Computed values

| Formula | Space group | System | Functional | Remark | Result |
|---|---|---|---|---|---|
| amorphous indium-gallium oxide (1:5 In:Ga) | - | Ga atom (neighbours O at 1.90, 1.91, 1.92, 1.93 and 1.96 Å; nearest metal Ga at 2.89 Å), defect-free, quenched sample 8 | HSE06 ΔSCF on r2SCAN geometries | not checked against measurements; a learned potential made the glass | Ga 2p core-level shift (CLS) from the mean Ga binding energy in the pristine film -0.23 eV |
| amorphous gallium-zinc oxide (1:2 Ga:Zn) | - | Ga atom (neighbours O at 1.84, 1.86 and 1.91 Å; H at 1.58 Å; nearest metal Zn at 2.96 Å; 1.58 Å from the defect) at an O vacancy holding one H (charge +1; as H on metal; the missing O was bonded to 1 Ga and 3 Zn; nearest metals Ga at 1.7 Å, Zn at 2.2 Å, Zn at 2.3 Å, Zn at 2.6 Å and Zn at 3.4 Å) | HSE06 ΔSCF on r2SCAN geometries | not checked against measurements; a learned potential made the glass; without the cell's charged background, about 0.2 eV higher per unit of positive charge | Ga 2p core-level shift (CLS) from the mean Ga binding energy in the pristine film 0.03 eV |
| Al2O3 on Al0.25Ga0.75N(0001) | - | Ga atom (bonded to 3 N at 1.95 to 1.97 Å; 1.9 Å from the defect's centre; 3.5 Å into the Al0.25Ga0.75N from the interface at the Ga face (0001) of Al0.25Ga0.75N) at an N vacancy (charge +1; 4.0 Å into the Al0.25Ga0.75N from the interface at the Ga face (0001) of Al0.25Ga0.75N) in a stack | HSE06 ΔSCF | atoms' shifts narrowly missed their lab check; one small model of the interface; the glass has partly ordered | Ga 2p binding energy shift with respect to the same atom without the defect 0.45 eV |
| As-terminated In0.5Ga0.5As(001)/Al2O3 heterostructure | - | Ga atom (bonded to 1 O at 1.81 Å and 3 As at 2.55 to 2.65 Å; bonded to the added O; 2.0 Å into the In0.5Ga0.5As from the interface) at an As dangling bond (backed by one Al, one Ga and one In) with O in place of the As (charge 0; 0.7 Å into the In0.5Ga0.5As from the interface) in a stack | PBEsol ΔSCF on HSE06 geometries | atoms' shifts narrowly missed their lab check; one small model of the interface; the alloy is an ordered stand-in | Ga 2p binding energy shift with respect to the same atom without the defect -0.08 eV; ΔEB^initial(Ga 2p) vs. the same atom without the defect -0.37 eV; final-state contribution to the Ga 2p core-level shift relative to the same atom without the defect 0.29 eV |
| amorphous indium-gallium oxide (3:1 In:Ga) | - | Ga atom (neighbours O at 1.80, 1.84, 1.84 and 1.94 Å; nearest metal Ga at 3.29 Å; 2.43 Å from the defect) at interstitial H (charge +1; as a hydroxyl; nearest metals Ga at 2.4 Å, In at 2.6 Å, In at 2.7 Å, In at 3.4 Å and In at 3.6 Å) | r2SCAN ΔSCF | not checked against measurements; a learned potential made the glass; without the cell's charged background, about 0.2 eV higher per unit of positive charge | Ga 2p core-level shift (CLS) from the mean Ga binding energy in the pristine film 0.72 eV |
| Al2SiO5/GaN(0001) | - | Ga atom (bonded to 1 O at 1.91 Å and 3 N at 1.92 to 1.96 Å; bonded to the added O; 1.6 Å into the GaN from the interface at the N face (000-1) of GaN) at an N dangling bond (backed by three Ga) with O in place of the N (charge 0; 1.2 Å into the GaN from the interface at the N face (000-1) of GaN) in a stack | HSE06 ΔSCF | atoms' shifts narrowly missed their lab check; one small model of the interface | Ga 2p XPS chemical shift relative to the average binding energy inside defect-free GaN 0.35 eV |
| Ga2O3 (amorphous) | - | Ga atom (neighbours O at 1.83, 1.84, 1.88 and 1.91 Å; nearest metal Ga at 3.06 Å; 2.39 Å from the defect) at interstitial H (charge +1; as a hydroxyl; nearest metals Ga at 2.3 Å, Ga at 2.4 Å, Ga at 2.7 Å, Ga at 2.7 Å and Ga at 3.0 Å) | r2SCAN ΔSCF | not checked against measurements; a learned potential made the glass; without the cell's charged background, about 0.2 eV higher per unit of positive charge | Ga 2p core-level shift (CLS) from the mean Ga binding energy in the pristine film 0.56 eV |
| amorphous In-Ga-Zn oxide (In:Ga:Zn = 2:3:1) | - | Ga atom (with a share of the trapped electrons; neighbours O at 1.86, 1.87 and 1.93 Å; nearest metal Ga at 2.47 Å; 1.64 Å from the defect) at an O vacancy holding one H (charge -1; as H on metal; the missing O was bonded to 1 In, 2 Ga and 1 Zn; nearest metals Ga at 1.6 Å, Ga at 1.8 Å, Zn at 2.5 Å, In at 2.8 Å and Ga at 3.3 Å) | r2SCAN ΔSCF | not checked against measurements; a learned potential made the glass; metals trap two of the electrons, and in HSE06 such forms are almost never as stable as charge +1; without the cell's charged background, about 0.2 eV higher per unit of positive charge | Ga 2p core-level shift (CLS) from the mean Ga binding energy in the pristine film -0.21 eV |
| amorphous gallium-zinc oxide (5:1 Ga:Zn) | - | Ga atom (neighbours O at 1.81, 1.82 and 1.84 Å; H at 1.59 Å; nearest metal Ga at 3.04 Å; 1.59 Å from the defect) at an O vacancy holding two H (charge 0; as two H on metals; the missing O was bonded to 3 Ga; nearest metals Ga at 1.7 Å, Ga at 1.9 Å, Ga at 2.0 Å, Ga at 3.2 Å and Zn at 3.2 Å) | r2SCAN ΔSCF | not checked against measurements; a learned potential made the glass; includes a lasting rearrangement of the glass | Ga 2p core-level shift (CLS) from the mean Ga binding energy in the pristine film 0.19 eV |
| amorphous In-Ga oxide (In:Ga = 1:1) | - | Ga atom (neighbours O at 1.86, 1.88, 1.89, 1.97 and 1.98 Å; nearest metal Ga at 2.88 Å; 3.97 Å from the defect) at an O vacancy (charge +2; the missing O was bonded to 2 In and 1 Ga; nearest metals In at 2.1 Å, In at 2.7 Å, Ga at 3.0 Å, Ga at 3.0 Å and Ga at 3.2 Å) | r2SCAN ΔSCF | not checked against measurements; a learned potential made the glass; includes a lasting rearrangement of the glass; without the cell's charged background, about 0.2 eV higher per unit of positive charge | Ga 2p core-level shift (CLS) from the mean Ga binding energy in the pristine film -0.40 eV |
| low-density non-crystalline InGaZnO4 (mass density 5.24 g/cm³) | - | Ga atom (with a share of the trapped electrons; neighbours O at 1.86, 1.93 and 1.93 Å; nearest metal Ga at 2.55 Å; 1.32 Å from the defect) at an O vacancy (charge 0; the missing O was bonded to 2 Ga and 1 Zn; nearest metals Ga at 1.3 Å, Ga at 1.5 Å, Zn at 3.1 Å, Ga at 3.9 Å and In at 3.9 Å) | LAK ΔSCF on r2SCAN geometries | not checked against measurements; a learned potential made the glass | Ga 2p core-level shift (CLS) from the mean Ga binding energy in the pristine film -0.43 eV |
| amorphous In-Ga oxide (In:Ga = 1:2) | - | Ga atom (neighbours O at 1.80, 1.92 and 1.93 Å; H at 1.53 Å; nearest metal Ga at 2.89 Å; 1.53 Å from the defect) at an O vacancy holding two H (charge +2; as one H on metal and a hydroxyl; the missing O was bonded to 2 In and 1 Ga; nearest metals Ga at 1.9 Å, In at 2.3 Å, In at 2.4 Å, In at 3.4 Å and Ga at 3.5 Å) | r2SCAN ΔSCF | not checked against measurements; a learned potential made the glass; includes a lasting rearrangement of the glass; without the cell's charged background, about 0.2 eV higher per unit of positive charge | Ga 2p core-level shift (CLS) from the mean Ga binding energy in the pristine film -0.03 eV |
| amorphous gallium-zinc oxide (1:1 Ga:Zn) | - | Ga atom (with a share of the trapped electrons; neighbours O at 1.94, 1.95 and 1.95 Å; nearest metal Zn at 2.35 Å; 2.52 Å from the defect) at interstitial H (charge -1; as a hydroxyl; nearest metals Ga at 2.5 Å, Zn at 2.6 Å, Zn at 2.7 Å, Ga at 2.7 Å and Ga at 3.6 Å) | HSE06 ΔSCF on r2SCAN geometries | not checked against measurements; a learned potential made the glass; metals trap two of the electrons; includes a lasting rearrangement of the glass; without the cell's charged background, about 0.2 eV higher per unit of positive charge | Ga 2p core-level shift (CLS) from the mean Ga binding energy in the pristine film -0.16 eV |
| CuAu-I ordered InGaAs2 | P-4m2 | Au on Ga's site, In and Ga in alternate (001) planes (the real alloy is mostly random), charge 0, atom: Ga with 4 As at 2.43 to 2.49 Å, 4.3 Å from the defect | PBEsol ΔSCF on r2SCAN geometries | such values missed their lab check, which had only other elements; one k-point can split like atoms by about 0.3 eV; less sure, as charge may have moved towards the hole | change in gallium 2p binding energy from its perfect-crystal value -0.16 eV |
| amorphous gallium-zinc oxide (1:5 Ga:Zn) | - | metal with a share of the trapped electrons at an O vacancy holding one H (charge -1; with two electrons trapped on metals) | HSE06 ΔSCF on r2SCAN geometries | not checked against measurements; a learned potential made the glass; without the cell's charged background, about 0.2 eV higher per unit of positive charge; some sites may ionize in a larger cell; most sites are probably less stable than at charge +1 | mean Ga 2p core-level binding-energy shift over 14 Ga sites (relative to the Ga mean in the defect-free film) -0.59 eV; Ga 2p binding energy minus its mean value in the defect-free film (minimum over 14 Ga sites) -0.96 eV; shift in Ga 2p core-electron binding energy (ΔCEBE) from the Ga average of the film without defects, maximum of 14 gallium sites -0.16 eV |
| amorphous In-Ga-Zn-O (In:Ga:Zn = 1:3:6) | - | Ga atom (neighbours O at 1.79, 1.84, 1.84 and 1.89 Å; nearest metal Ga at 3.00 Å; 3.64 Å from the defect) at an O vacancy (charge +2; the missing O was bonded to 1 Ga and 3 Zn; nearest metals Zn at 1.7 Å, Ga at 2.3 Å, Ga at 2.6 Å, Zn at 2.8 Å and Zn at 2.8 Å) | r2SCAN ΔSCF | not checked against measurements; a learned potential made the glass; includes a lasting rearrangement of the glass; without the cell's charged background, about 0.2 eV higher per unit of positive charge | Ga 2p core-level shift (CLS) from the mean Ga binding energy in the pristine film -0.18 eV |
| amorphous In-Ga-Zn-O (In:Ga:Zn = 2:1:2) | - | Ga atom (neighbours O at 1.86, 1.88, 1.90, 1.98 and 2.33 Å; nearest metal Zn at 2.85 Å), defect-free, quenched sample 5 | r2SCAN ΔSCF | not checked against measurements; a learned potential made the glass | Ga 2p core-level shift (CLS) from the mean Ga binding energy in the pristine film -0.14 eV |
| SiO2 on the polar faces of GaN | - | Ga atom (bonded to 3 N at 1.87 to 1.89 Å; 2.3 Å from the defect's centre; 1.1 Å into the GaN from the interface at the Ga face (0001) of GaN) at an O vacancy (charge +2; 0.7 Å into the amorphous SiO2 from the interface at the Ga face (0001) of GaN) in a stack | HSE06 ΔSCF | atoms' shifts narrowly missed their lab check; one small model of the interface | Ga 2p XPS chemical shift relative to the average binding energy inside defect-free GaN 1.91 eV |
| amorphous In-Ga-Zn-O (In:Ga:Zn = 3:2:1) | - | Ga atom (neighbours O at 1.80, 1.88 and 2.01 Å; H at 1.57 Å; nearest metal In at 3.18 Å; 1.57 Å from the defect) at an O vacancy holding one H (charge -1; as H on metal; the missing O was bonded to 1 In, 1 Ga and 2 Zn; nearest metals Ga at 1.8 Å, Zn at 2.1 Å, In at 2.4 Å, Zn at 2.7 Å and Ga at 3.2 Å) | LAK ΔSCF on r2SCAN geometries | not checked against measurements; a learned potential made the glass; it may ionize in a larger cell; metals trap two of the electrons, and in HSE06 such forms are almost never as stable as charge +1; without the cell's charged background, about 0.2 eV higher per unit of positive charge | Ga 2p core-level shift (CLS) from the mean Ga binding energy in the pristine film 0.31 eV |
| amorphous In-Ga-Zn-O (In:Ga:Zn = 3:1:1) | - | Ga atom (with a share of the trapped electrons; neighbours O at 1.86, 1.90 and 1.91 Å; nearest metal In at 2.70 Å; 1.71 Å from the defect) at an O vacancy with one H 2.9 Å away (charge -1; as H on metal; the missing O was bonded to 2 In, 1 Ga and 1 Zn; the metals nearest to the vacant site are In at 1.4 Å, Ga at 1.7 Å, In at 2.5 Å, Zn at 2.5 Å and In at 3.6 Å) | HSE06 ΔSCF on r2SCAN geometries | not checked against measurements; a learned potential made the glass; metals trap two of the electrons, and in HSE06 such forms are almost never as stable as charge +1; without the cell's charged background, about 0.2 eV higher per unit of positive charge | Ga 2p core-level shift (CLS) from the mean Ga binding energy in the pristine film -0.55 eV |
| amorphous In-Ga-Zn-O (In:Ga:Zn = 10:1:1) | - | Ga atom (with a share of the trapped electrons; neighbours O at 1.89, 1.89 and 1.94 Å; nearest metal In at 2.81 Å; 1.58 Å from the defect) at an O vacancy with one H 2.5 Å away (charge -1; as H on metal; the missing O was bonded to 3 In and 1 Ga; the metals nearest to the vacant site are Ga at 1.6 Å, In at 2.1 Å, In at 2.2 Å, In at 2.4 Å and In at 3.6 Å) | r2SCAN ΔSCF | not checked against measurements; a learned potential made the glass; the structure isn't a minimum in HSE06; metals trap two of the electrons, and in HSE06 such forms are almost never as stable as charge +1; without the cell's charged background, about 0.2 eV higher per unit of positive charge | Ga 2p core-level shift (CLS) from the mean Ga binding energy in the pristine film -0.43 eV |
| amorphous In-Ga-Zn-O (In:Ga:Zn = 1:3:2) | - | Ga atom (with a share of the trapped electrons; neighbours O at 1.83, 2.02 and 2.05 Å; nearest metal Zn at 2.37 Å; 1.56 Å from the defect) at an O vacancy holding one H (charge -1; as H on metal; the missing O was bonded to 2 Ga and 1 Zn; nearest metals Ga at 1.6 Å, Zn at 1.7 Å, Ga at 1.9 Å, Ga at 2.9 Å and Zn at 3.4 Å) | LAK ΔSCF on r2SCAN geometries | not checked against measurements; a learned potential made the glass; it may ionize in a larger cell; metals trap two of the electrons, and in HSE06 such forms are almost never as stable as charge +1; without the cell's charged background, about 0.2 eV higher per unit of positive charge | Ga 2p core-level shift (CLS) from the mean Ga binding energy in the pristine film -0.93 eV |
| HfO2 on GaN(0001) | - | Ga atom (bonded to 3 N at 2.05 to 2.08 Å and 1 Hf at 2.96 Å; 3.8 Å from the defect's centre; 0.6 Å into the GaN from the interface at the Ga face (0001) of GaN) at an O vacancy (charge 0; 2.5 Å into the amorphous HfO2 from the interface at the Ga face (0001) of GaN) in a stack | PBEsol ΔSCF on HSE06 geometries | atoms' shifts narrowly missed their lab check; one small model of the interface; atoms move off their sites | Ga 2p XPS chemical shift relative to the average binding energy inside defect-free GaN -0.99 eV; Ga 2p core-level shift in the initial-state approximation, relative to the average for atoms inside the GaN in the absence of the defect -0.70 eV; contribution of final-state effects to the gallium 2p XPS peak shift from the mean position inside the GaN without the defect -0.29 eV |
| Al0.25Ga0.75N grown pseudomorphically on GaN(0001) | - | Ga atom (bonded to 3 N at 1.93 to 1.94 Å; 2.0 Å from the defect's centre; 6.2 Å into the GaN from the interface at the Ga face (0001) of GaN) at an N vacancy (charge +1; 6.2 Å into the GaN from the interface at the N face (000-1) of GaN) in a stack | PBEsol ΔSCF on HSE06 geometries | atoms' shifts narrowly missed their lab check; one small model of the interface; the alloy is an ordered stand-in | Ga 2p binding energy shift with respect to the same atom without the defect 0.50 eV; ΔEB^initial(Ga 2p) vs. the same atom without the defect 0.91 eV; final-state contribution to the Ga 2p core-level shift relative to the same atom without the defect -0.41 eV |